Computed values

| formula | space group | functional | remark | energy of mixing from HfO2 and ZrO2 in the Pnma structure [meV/atom] |
|---|---|---|---|---|
| ordered Hf0.25Zr0.75O2 | Pm | LDA | doubtful: it includes the strain energy of another functional's geometry | 0.861 |